Calculated properties

r²SCAN run on C on O's site near the interface of amorphous SiO2 on amorphous InGaZnO4 (model 2), 2.0 Å into the amorphous InGaZnO4 from interface 1 (remark: one site in one model; one charge is only metastable; the glass itself may hold the carrier; includes a wider rearrangement of the stack; the same calculation in HSE06 missed its lab check) finished: E_t − E_v (+1/0), a-InGaZnO4 = 1.91 eV
r²SCAN run on amorphous In-Ga-Zn-O (In:Ga:Zn = 1:1:2), Ga atom (neighbours O at 1.80, 1.82 and 1.86 Å; H at 1.68 Å; nearest metal Zn at 2.88 Å; 1.68 Å from the defect) at an O vacancy holding one H (charge +1; as H on metal; the missing O was bonded to 1 In, 1 Ga and 2 Zn; nearest metals Zn at 1.9 Å, Ga at 1.9 Å, In at 2.2 Å, Zn at 2.4 Å and In at 3.4 Å) (remark: not checked against measurements; a learned potential made the glass; without the cell's charged background, about 0.2 eV higher per unit of positive charge; with the core hole its sign may differ) finished: Ga 1s binding energy shift in the initial-state approximation, relative to the Ga mean in the pristine film = 0.23 eV, Ga 1s BE shift (initial state only, same atom, defective minus pristine) = 0.42 eV
r2SCAN+rVV10//rev-vdW-DF2 run on RuO4 adsorbed on Ru/Si-terminated CsCl-type RuSi(110) (remark: the same calculation in rev-vdW-DF2 missed its lab check on binding energies) finished: ΔG of adsorption at 200 °C and a pressure of 10 Pa, harmonic adsorbate model = -4.10 eV, ΔG of adsorption at 300 °C and a pressure of 10 Pa, harmonic adsorbate model = -3.83 eV, ΔG of adsorption at 400 °C and a pressure of 10 Pa, harmonic adsorbate model = -3.56 eV
r2SCAN+rVV10 run on single rhodium adatom on a bare InAs(110) surface (remark: this method missed its lab check on metal adatoms; one such structure, met by chance) finished: adsorption energy vs. the gas-phase atom in the incorporated or restructured geometry = -4.195 eV
harmonic transition-state theory on rev-vdW-DF2 run on the reaction cyclo[C(CH2CH3)CH2CH2CHCH]* → EtCpH* + H* on Mo(110), EtCpH: 1-ethylcyclopentadiene (remark: this method missed its lab check on barriers) finished: lg(k_fwd/s⁻¹) at 200 °C = 12.1, lg(k_fwd/s⁻¹) at 300 °C = 12.3, lg(k_fwd/s⁻¹) at 400 °C = 12.5, log10 k_b (s⁻¹ per site, unit coverages) at 300 °C = 6.9
rev-vdW-DF2//r2SCAN+rVV10 run on fluorinated monoclinic HfO2(-111), with 18.3 F per nm², reaction Hf* + 4 F* + HCOOH(g) → Hf vacancy + HfF3(HCOO)(g) + HF(g) at a top Hf atom (originally bonded to already come out onto the surface, 6.3 Å from its site, and has 6 F), in a rebuilt form of the surface, 1.31 nm² cell (remark: r2SCAN+rVV10 missed its lab check on which materials etch; the surface has many rebuilt forms, and lower ones may exist; the surface is metastable, as it has a lower form) finished: overall reaction energy per atom removed = 2.50 eV
one-shot HSE06 on r2SCAN+rVV10 orbitals and geometries run on a free-standing (210) film of 3 cation layers cut from antipolar orthorhombic (Pbca) Hf0.5Zr0.5O2, indexed on a 10.0 × 5.2 × 5.1 Å cell, Hf and Zr in alternate planes, bare (remark: not checked against measurements; it may have no barrier to the lower form; only metastable; the k-mesh can miss a band edge) finished: EA (bulk band edge, mean of both faces) = 1.12 eV
PBEsol run on MoSi2 (I4/mmm), randomly placed Ge atoms on Si sites, 12.2 per 100 lattice sites, or 18% of the Si sites finished: d_min(Ge–Ge) = 2.64 Å, minimum Ge–Mo nearest-neighbor distance = 2.58 Å, minimum Ge–Si nearest-neighbor distance = 2.60 Å, d_min(Mo–Mo) = 3.16 Å, minimum Mo–Si nearest-neighbor distance = 2.55 Å, d_min(Si–Si) = 2.55 Å
RPBE//r2SCAN+rVV10 run on H-terminated Ge(111), reaction SiH2(g) + H* → SiH3* (insertion in a surface bond) at a surface Ge atom, 1.25 nm² slab cell (remark: not checked against measurements; a structure isn't fully relaxed) finished: energy of the product relative to the separated reactants = -2.57 eV
B2GP-PLYP-D3(BJ)//ωB97X-D3(BJ) run on CBr2 + F⁻ channel of DEA to gaseous CFBr2 (remark: not checked against measurements) finished: thermochemical threshold at 0 K = 0.87 eV
r2SCAN + Boltzmann transport with a constant mean free path run on anti-CdI2-type Ag2F, at the r2SCAN equilibrium geometry (remark: this method missed its lab check; so anisotropic that a polycrystal's value can lie far from the mean) finished: ordinary R_H (B ∥ a, B → 0, 295 K) = -1.58 ×10⁻¹⁰ m³/C, 295 K low-field ordinary Hall coefficient (B along c, electrons negative, holes positive) = -2.72 ×10⁻¹⁰ m³/C, ordinary R_H at 295 K (low-field limit, directional average, negative if electron-like) = -1.96 ×10⁻¹⁰ m³/C
HISS run on H interstitial near the HfO2–Si(001) interface, 3.7 Å into Si, measured from interface 1, the upper (001) Si face in contact with HfO2, 2 Si bonds (q = +1), 1 Si bonds (q = -1) (remark: one site in one model; its depth differs with its charge; the same calculation in HSE06 missed its lab check) finished: defect effective U parameter centered on charge state 0 = 0.06 eV